Computed values

Cs₂ZrTe₂S (Cmc2₁)
functional: r²SCAN+rVV10
magnetization M: 0.00 μB per atom

KBSe2 (Fddd)
functional: r²SCAN+rVV10
magnetization M: 0.00 μB per atom

Li2HgGeO4 (I-42m)
functional: DFT (PBEsol)
magnetization M: 0.00 μB per atom

CsLi2Cl3 (Cmcm)
functional: r²SCAN+rVV10
magnetization M: 0.00 μB per atom

ditantalum pentoxide (C2/m)
functional: HSE06+D3
magnetization M: 0.00 μB per atom

germanium(IV) oxide (Pna2₁)
functional: r²SCAN+rVV10
magnetization M: 0.00 μB per atom

Cs₂RhH₅ (P4/mmm)
functional: DFT (r2SCAN)
magnetization M: 0.00 μB per atom

thorium monotelluride (P6̄m2)
functional: r²SCAN+rVV10
magnetization M: 0.00 μB per atom

dipotassium trisulfide (Cmc2₁)
functional: DFT (PBEsol)
magnetization M: 0.00 μB per atom

NaCaVO₄ (Cmcm)
functional: DFT (r2SCAN)
magnetization M: 0.00 μB per atom

fluorite-type strontium difluoride
functional: hybrid DFT (HSE06)
magnetization M: 0.00 μB per atom

ZrP2 (Pnma)
functional: DFT (r2SCAN)
magnetization M: 0.00 μB per atom

BeCH₄Br₂ (Aem2)
functional: r²SCAN+D3
magnetization M: 0.00 μB per atom

Ti₂Mo₂Hg (I4/mmm)
functional: DFT (LDA)
magnetization M: 0.00 μB per atom

LiMg₂AlTe₄ (I4̄)
functional: r²SCAN+rVV10
magnetization M: 0.00 μB per atom

ThRu₂P₂ (I4/mmm)
functional: DFT (PBEsol)
magnetization M: 0.00 μB per atom